DFT results

| compound | space group | system | theory | remark | result |
|---|---|---|---|---|---|
| bare α-Al<sub>2</sub>O<sub>3</sub>(1-102) slab | - | ordered monolayer of the carboxylic acid C7H6O2 (R-COOH → RCOO* + H*, R = phenyl, H* on a surface anion) | rev-vdW-DF2 | not checked against measurements; a small difference, which magnifies errors | incremental reaction energy per added molecule (2.74 → 4.11 nm⁻², negative if exothermic) -3.5 eV |
| aqueous [MoO3(C7H4O3)(H2O)]²⁻ | - | distorted octahedral, singlet, ligand bound by 1 carboxyl O and 1 phenolic O; ligand, in any protonation state: salicylate | B3LYP-D4/C-PCM with no outer waters | - | O–H distance for the bond involving the most positive hydrogen atom 0.970 angstrom; zero-point vibrational energy (ZPVE) 340.9 kJ/mol; CN_Mo 6 |
| HZO | Pc | O-site N (NO), on the O sublattice with 2 Hf and 1 Zr neighbours, average bond length 2.11 Å, total magnetization 1 μB for q = +2 and 0 μB for q = +1, in a metastable structure at q = +2 | DFT-HSE06 | the host also self-traps holes; such energies were too low in their lab check | classical (Franck-Condon) emission energy for radiative hole capture at charge +1 0.27 eV; vertical photoionization energy for hole emission from charge state +2 3.02 eV |
| α-cristobalite SiO<sub>2</sub>(101) surface with 4.9 single silanol groups per nm² | - | band of the antisymmetric Si-O stretch of O bonded to two Si (one mode per cell) at the reacting site after the step O-SiMe3* + SiH2Cl2 → O-SiH2Cl* + SiMe3Cl (earlier: SiMe3(NMe2) binds at O-H and loses NMe2 as HNMe2), slab model with a cell area of 1.6 nm² | r²SCAN+rVV10 | such values missed their lab check in r2SCAN+rVV10; the product may have lower forms | harmonic frequency 1168 cm-1; harmonic frequency with H replaced by D 1164 cm-1 |
| CO on Al/Co-terminated CoAl(110) in the presence of preadsorbed AlCl (5.5 × 10¹⁴ cm⁻²) | - | periodic surface cell of 0.91 square nanometres | r²SCAN+rVV10//rev-vdW-DF2 | the same calculation in rev-vdW-DF2 missed its lab check on clean surfaces; the slab's lower magnetic state isn't used | chemisorption or physisorption energy (negative if bound) -2.51 eV; adsorption energy relative to that on the clean surface (positive = destabilized) 0.01 eV |
| Ge vacancy near the interface of pseudomorphic Ge on Si(001) | - | 3.6 Å into the Ge from interface 1, at a site bonded to 4 Ge | DFT-HSE06 | one site in one model; this method missed its lab check | E<sub>t</sub> − E<sub>v</sub> (-1/-2), Si 1.23 eV; (-1/-2) charge transition level below the CBM of Si -0.11 eV |
| rutile germania | P4<sub>2</sub>/mnm | Ge-site Y (YGe), charge 0, spin 1/2, about Cs symmetry, nucleus: O with 2 Ge at 1.93 to 1.96 Å and 1 Y at 2.30 Å, with the most spin | DFT-HSE06 | - | oxygen-17 hyperfine interaction tensor eigenvalue closest to zero 67.5 MHz; principal component of A(¹⁷O) with the second-largest magnitude 70.6 MHz; principal component of A(¹⁷O) with the largest absolute value -293 MHz; core spin-polarisation contribution to A<sub>iso</sub>(¹⁷O) 102 MHz |
| CH<sub>3</sub>CH<sub>2</sub>OH(ads) → CH<sub>3</sub>CH<sub>2</sub>O(ads) + H(ads) on MeCp-covered Rh(111) (1.9 MeCp/nm²) | - | periodic surface cell of 1.57 square nanometres | harmonic transition-state theory on RPBE//rev-vdW-DF2 | the reactant is unbound in this method, so this means little | base-10 logarithm of the forward reaction rate constant in s⁻¹ at 200 °C 7.0; base-10 logarithm of the forward reaction rate constant in s⁻¹ at 300 °C 7.9; base-10 logarithm of the forward reaction rate constant in s⁻¹ at 400 °C 8.6 |
| GaSb (F-43m) at a substitutional Si doping level of 5.5×10²⁰ cm⁻³ (Sb-site dopant fraction x = 3.12%) | - | neutral dopants in a periodic supercell, lattice constants fixed at the undoped r2SCAN+rVV10 values, without SOC | LAK on r²SCAN geometries | the same calculation in HSE06 missed its lab check | computed E<sub>g</sub>(doped) − E<sub>g</sub>(undoped), taken between host-like band edges -0.006 eV |
| surface reaction CHCHCCHCHCC_ads → CHCHCCHCH_ads + C2_ads on NiAl(100), Al termination | - | - | r²SCAN+rVV10//rev-vdW-DF2 | the same calculation in rev-vdW-DF2 missed its lab check | E<sub>TS</sub> − E<sub>IS</sub>, with the adsorbed reactant as initial state 1.27 eV |
| antipolar orthorhombic (Pbca) Hf0.5Zr0.5O2 with La on 6.25% of the cation sites, Gd on 6.25% of the cation sites and compensating vacancies on 3.12% of the O sites | - | stress-free, one quasi-random Hf14Zr14La2Gd2O62 cell | DFT-PBEsol | not checked against measurements | ΔE relative to the polar Pca2_1 phase 0.7 meV per formula unit |
| first transition state for H<sub>3</sub>PO<sub>4</sub>-assisted hydrolysis of the Si–N bond in the silicon nitride cluster model SiF<sub>3</sub>-NHSi(NH<sub>2</sub>)<sub>3</sub> in aqueous solution | - | 3 further explicit waters, etchant at 1 mol/L, associative path; at this point: Si-O forms | ωB97M-V/SMD//B3LYP-D4 | - | Si-N WBO (bond to leaving group) 0.83; IAO-derived charge of the silicon center 2.07 e; leaving N atom charge (IAO) -1.21 e; Wiberg bond order of the Si–O bond being formed 0.04 |
| In-Ga-Zn oxide (amorphous, 2:3:1 metal atomic ratio) | - | O atom (bonded to 2 In and 1 Ga; 2.49 Å from the defect) at an O vacancy (charge +2; the missing O was bonded to 1 In, 2 Ga and 1 Zn; nearest metals Zn at 2.2 Å, Ga at 2.3 Å, Ga at 2.3 Å, In at 2.5 Å and Ga at 3.3 Å) | DFT-r2SCAN | such values missed their lab check; a learned potential made the glass; includes a lasting rearrangement of the glass | oxygen-17 quadrupolar coupling C_Q 4.72 MHz; quadrupolar asymmetry parameter η<sub>Q</sub> 0.31 |
| Si(100)-(2×1) with one NH<sub>2</sub> and one H on each dimer, all NH<sub>2</sub> on the same side of the dimer row | - | recoil ejection of H from the surface, H coordinated to 1 Si of the surface, topmost atom 0.89 Å higher, H kicked straight out along the normal, lateral cell area 1.18 nm², 0 K | r²SCAN+rVV10 on r²SCAN geometries | the same calculation in r2SCAN missed its lab check on differences between elements' cohesive energies | unrelaxed binding energy of H (cost of removal as a neutral atom, all atoms fixed) 3.50 eV |
| edge-site SiH<sub>2</sub>-Si bond of a Si10 cluster model of H-terminated Si(100), oxidized in water by a CH3CO3H + HF mixture | - | 3 further explicit H2O molecules, [etchant] 1 M, preassociated, alternative path, one-step oxidation pathway | ωB97M-V/C-PCM//B3LYP-D4 | this method missed its lab check | free energy of activation ΔG<sub>act</sub> (25 °C, max. rise from reactants or any prior minimum) 134.8 kJ/mol |
| wurtzite-phase ZnO(0001) ALD starting surface with 5.6 bridging hydroxyls (OH) per nm² | - | reaction O-SnI3* + H2O → O-SnI2(OH)* + HI (co-reactant's ligand exchange; following O-H* + SnI4 → O-SnI3* + HI; the grafted Sn is bonded to two O of the surface; one surface proton has also moved), 1.08 nm² simulation cell | HSE06-D3(BJ)//r²SCAN+rVV10 | not checked against measurements; other bonds change too; the polar slab has an unscreened field | energy of the separated products relative to the separated reactants 1.49 eV; energy change from separated reactants to products still adsorbed on the surface 0.92 eV; desorption energy of the gaseous product 0.57 eV |
| cluster of 5 Fe atoms on bare CoSi<sub>2</sub>(111) ending in Si-Co-Si | - | no reaction with the surface | r²SCAN+rVV10 | this method missed its lab check; the flat form isn't level | total energy difference, heaped or upright configuration minus flat-lying configuration 1.79 eV |
| cubic ScAl | Pm-3m | isolated [110] nanowire with a diameter of 0.78 nm, made, 12 atoms per unit cell, composition Al<sub>6</sub>Sc<sub>6</sub> | PBEsol on rescaled r²SCAN geometries | - | maximum magnetic moment per atomic site 0.31 Bohr magnetons; minimum atomic magnetic moment m<sub>min</sub> (negative when opposite to the largest moment) -0.05 Bohr magnetons; sum of local magnetic moments per 12-atom cell 0.64 Bohr magnetons |
| beta-silicon nitride | - | C interstitial (C<sub>i</sub>), charge state -2, free-carrier scattering neglected, defect concentration 1 × 10²⁰ cm⁻³, T = 300 K, RTA | HSE06 (partly with r²SCAN force constants) + T-matrix and Boltzmann transport | the same calculation in r2SCAN missed its lab check on dopants that give free carriers; the defect's scattering is probably a little low; this method makes the pure crystal's conductivity far too high | frequency below which phonons carry 50% of the heat 3.2 THz; phonon mean free path Λ corresponding to a normalized cumulative thermal conductivity of 50% 300 nm |
| O<sub>2</sub> on Ir(211) at an initial Cp coverage of 1.6 nm⁻² | - | periodic surface cell of 1.82 square nanometres | optB88-vdW//rev-vdW-DF2 | the same calculation in rev-vdW-DF2 missed its lab check on clean surfaces | chemisorption or physisorption energy (negative if bound) -2.64 eV |
| hexagonal Ti<sub>2</sub>AlN | P6<sub>3</sub>/mmc | C interstitial (C<sub>i</sub>), most stable site, C replaces N and kicks it off its lattice site, C bonded to 6 Ti, displaced N off-lattice, C from CH<sub>4</sub> releasing H<sub>2</sub> | r²SCAN+rVV10 on rescaled r²SCAN geometries | not checked against measurements; the lowest interstitial has a host atom off its site, which may take a high barrier to reach; in the undisturbed crystal it would dissolve less, bind to vacancies more strongly and perhaps move faster | dissolution energy neglecting zero-point vibrations 1.60 eV; solution energy E<sub>sol</sub> with r²SCAN ZPE 1.05 eV |
| In-Ga-Zn oxide (amorphous, 1:4:1 metal atomic ratio) | - | O atom (bonded to 1 In and 2 Ga; 3.79 Å from the defect) at an O vacancy holding one H (charge -1; as H on metal; the missing O was bonded to 1 In and 3 Ga; nearest metals Ga at 1.8 Å, Ga at 2.0 Å, In at 2.5 Å, Ga at 2.5 Å and Ga at 3.1 Å) | LAK on r²SCAN geometries | such values missed their lab check; a learned potential made the glass; metals trap two of the electrons, and in HSE06 such forms are almost never as stable as charge +1 | oxygen-17 quadrupolar coupling C_Q 3.66 MHz |
| cubic niobium mononitride | Fm-3m | uniaxial tension along [100] superimposed on a constant hydrostatic pressure of 4 GPa, other stress components relaxed, stress and strain relative to the hydrostatic state | DFT-r2SCAN | in r2SCAN the structure is unstable, or nearly so, even before it's strained | d(Nb–N) of the most stretched bond at tensile strain ε = 12.5% 2.471 angstrom; d(Nb–N) of the most stretched bond at tensile strain ε = 15% 2.526 angstrom; d(Nb–N) of the most stretched bond at tensile strain ε = 17.5% 2.581 angstrom |
| zinc-blende GaAs | F-43m | S on As's site next to a vacancy of Ga, charge -1, spin 1/2, about Cs symmetry, nucleus: As with 4 Ga at 2.45 to 2.50 Å, 4.17 Å from the atom with the most spin, mean of 2 alike | DFT-HSE06 | the isotropic part lacks core polarization; in a test radical the isotropic part was over 25% off the all-electron value | ⁷⁵As isotropic hyperfine coupling constant a<sub>iso</sub> 19.5 MHz; axial hyperfine interaction parameter b for ⁷⁵As (where A∥ = a + 2b) 16.2 MHz |
| tetragonal TiAlN<sub>2</sub> | I4<sub>1</sub>/amd | He interstitial (He<sub>i</sub>), favoured site, nearest neighbours of He being 2 Ti, 4 N and 2 Al | DFT-r2SCAN | - | nearest He–Ti separation 1.81 angstrom; nearest He–N separation 1.90 angstrom; nearest He–Al separation 2.01 angstrom; d(He–nearest ideal Ti site) 1.71 angstrom |
| amorphous In-Ga-Zn oxide (In:Ga:Zn = 3:1:1) | - | Zn atom (bonded to 4 O; 2.72 Å from the defect) at an O vacancy holding two H (charge 0; as two H on metals; the missing O was bonded to 2 In and 1 Ga; nearest metals In at 1.8 Å, Ga at 2.0 Å, In at 2.9 Å, Zn at 3.1 Å and In at 3.3 Å) | DFT-r2SCAN | such values missed their lab check; a learned potential made the glass; includes a lasting rearrangement of the glass | ⁶⁷Zn NMR quadrupolar coupling parameter C_Q 18.8 MHz; quadrupolar asymmetry parameter η<sub>Q</sub> 0.68 |
| 4H-SiC(000-1) slab whose top C atoms each carry one H, after adsorbing 6.1 HF per nm² | - | removal of one surface atom as SiF4(g), in-plane supercell area: 0.98 nm2 | r²SCAN+rVV10 | not checked against measurements; a rebuilt layer, which a real surface needn't reach; an upper bound; on the hexagonally stacked one of this polytype's two terraces | removal energy of the most easily removed site found, with surface species providing any ligands 3.11 eV |
| one He atom on free-standing monolayer h-BN with a 16-atom hole (four rings, fused as in pyrene) whose 10 rim atoms each carry one H | - | physisorbed on the upper side of the relaxed defect, whose two faces are inequivalent | r²SCAN+rVV10 | - | guest height above the sheet's central plane 0.36 angstrom; lateral distance from the defect center 1.05 angstrom; QTAIM charge of He 0.00 e; closest He···H contact distance between guest and sheet 2.70 angstrom; maximum displacement d<sub>max</sub> of any atom in the sheet 0.07 angstrom; total magnetic moment 0.00 Bohr magnetons |
| InSb (F-43m) with Ge on 3.12% of the In sites (4.5×10²⁰ cm⁻³) | - | periodic array of neutral dopants, at the undoped r2SCAN+rVV10 lattice, no spin-orbit coupling | TASK on r²SCAN geometries | not checked against measurements | doping-induced shift of the lowest level of the split conduction band edge -0.257 eV; spectral weight of the lowest sublevel of the split CBM 79 %; shift with doping of the next-to-lowest level of the split conduction band minimum (CBM) 0.446 eV; spectral weight of the second-lowest sublevel of the split CBM 18 % |
| chlorine transfer to the surface (MoOCl<sub>4</sub>* → MoOCl<sub>3</sub>* + Cl*) on Si-terminated Mo<sub>3</sub>Si(110) with an initial Si adatom density of 8.9 nm⁻² | - | periodic surface cell of 1.35 square nanometres | optB88-vdW//rev-vdW-DF2 | the same calculation in rev-vdW-DF2 missed its lab check on clean surfaces' barriers; no saddle, as the path falls straight to the products; the top lies below the separated reactants or products | apparent barrier along the proposed path, referenced to the gas-phase reactant -2.25 eV |
| C diffusion along the coincidence interface of Cu(111) with two sheets of 2H-MoS2 | - | matched at 19:12 surface cells, rotated by 6.6°, MoS2 strained by -0.2% and -0.2% | r²SCAN+rVV10 | the same calculation in r2SCAN missed its lab check; an idealized interface | C_i migration barrier, [-101] direction 0.97 eV; C_i migration barrier, [1-21] direction 0.97 eV |
| gallium(III) nitride | - | Mn-F pair (Mn<sub>Ga</sub>–F<sub>i</sub>), charge -1, spin 2, about Cs symmetry, nucleus: Ga with 4 N at 1.89 to 1.96 Å, 3.22 Å from the atom with the most spin, mean of 2 alike | DD-PBE0 on HSE06 geometries | the isotropic part lacks core polarization | isotropic hyperfine parameter a(⁶⁹Ga) 9.98 MHz; axial hyperfine coupling constant b of ⁶⁹Ga (with A∥ = a + 2b) 0.69 MHz |